DFT results

We ran LC-ωPBE on silicon dangling bond with two Si neighbors and one O neighbor, near the interface of a HfO2/SiO2 bilayer on Si(001) (0.5 Å into the Si from interface 4, the lower (001) face of Si against SiO2, total charge 0, reaction: Si• + H2 → Si-H + H) (remark: one path at one site in one model; the released atom ends up bonded, not free; the same calculation in HSE06 missed its lab check) and found that its forward energy barrier is 1.00 eV.

We ran HSE on a regular O atom near the interface of amorphous SiO2 on amorphous InGaZnO4 (1.3 Å into the amorphous InGaZnO4 from interface 1, total charge +1, reaction: O-H → H on another O, sought towards the channel's middle) (remark: one path at one site in one model; may include a change elsewhere in the stack; not checked against measurements) and found that its forward energy barrier is 0.80 eV, its back-reaction barrier, Eb,rev is 0.59 eV and its reaction energy, ΔE is 0.20 eV.

We ran RPBE on V_O near the Si4O5N2/Si(001) interface (1.9 Å into the amorphous Si4O5N2 from interface 1, total charge 0, reaction: among the atoms of Si-Si + H2O, a step that breaks Si-Si and O-H and forms Si-H and Si-H) (remark: one path at one site in one model; a more direct path may be much lower; not checked against measurements) and found that its forward energy barrier is 0.76 eV and its back-reaction barrier, Eb,rev is 0.60 eV.

When a Si dangling bond (backed by two Si and one O) near the interface of SiO2 on Si(001) (model 3) (0.7 Å into the Si from interface 2, total charge 0, reaction: Si• + H2 → Si-H + H) is calculated with HSE (remark: one path at one site in one model; the released atom ends up bonded, not free; this method missed its lab check), the forward energy barrier is 0.47 eV, the back-reaction barrier, Eb,rev is 0.49 eV and the reaction energy, ΔE is -0.01 eV.